DFT results

[r2SCAN+rVV10] Sc₂SeTe₂ [R3̄m, rhombohedral]: elastic constant C33 = 44.76 GPa, elastic constant C44 = 14.54 GPa, Poisson's ratio (Hill average) = 0.221
[PBEsol] Pb2Zn2BiSbF2 [P4mm]: elastic constant C33 = 61.08 GPa, elastic constant C44 = 8.12 GPa, Poisson's ratio (Hill average) = 0.389, longitudinal speed of sound in a polycrystal = 2.842 km/s, transverse speed of sound in a polycrystal = 1.213 km/s, elastic Debye temperature = 146.4 K
[HSE06] AgGaGe₅ [P4/mmm, tetragonal]: elastic constant C33 = 84.14 GPa, elastic constant C44 = 5.12 GPa, Poisson's ratio (Hill average) = 0.425, longitudinal speed of sound in a polycrystal = 3.574 km/s, transverse speed of sound in a polycrystal = 1.291 km/s, elastic Debye temperature = 162.0 K
[HSE03] CaNi₂AgZn₂ [P3̄m1, trigonal]: elastic constant C33 = 66.56 GPa, elastic constant C44 = 26.99 GPa, Poisson's ratio (Hill average) = 0.321, longitudinal speed of sound in a polycrystal = 4.021 km/s, transverse speed of sound in a polycrystal = 2.065 km/s, elastic Debye temperature = 267.6 K
[PBEsol] Ti₄RhAu [P4/mmm, tetragonal]: elastic constant C33 = 185.9 GPa, elastic constant C44 = 96.75 GPa, Drude plasma energy (mean over directions) = 3.377 eV, Drude plasma energy (in the basal plane) = 3.626 eV, Drude plasma energy (along c) = 2.813 eV, resistivity times mean free path, ρλ (mean over directions) = 16.57 10⁻¹⁶ Ω m²
[PBEsol] NaZr2BiTe2 [R-3m]: elastic constant C33 = 65.56 GPa, elastic constant C44 = 27.95 GPa, Poisson's ratio (Hill average) = 0.304, longitudinal speed of sound in a polycrystal = 3.338 km/s, transverse speed of sound in a polycrystal = 1.771 km/s, elastic Debye temperature = 195.9 K
[PBEsol] MgLaPdSi2 [I-4m2]: elastic constant C33 = 180.5 GPa, elastic constant C44 = 81.26 GPa, Drude plasma energy (mean over directions) = 3.790 eV, Drude plasma energy (in the basal plane) = 3.992 eV, Drude plasma energy (along c) = 3.351 eV, resistivity times mean free path, ρλ (mean over directions) = 22.18 10⁻¹⁶ Ω m²
[PBEsol] Ti₂WRh₃ [P4/mmm, tetragonal]: elastic constant C33 = 352.4 GPa, elastic constant C44 = 86.61 GPa, Drude plasma energy (mean over directions) = 6.093 eV, Drude plasma energy (in the basal plane) = 6.060 eV, Drude plasma energy (along c) = 6.159 eV, resistivity times mean free path, ρλ (mean over directions) = 6.800 10⁻¹⁶ Ω m²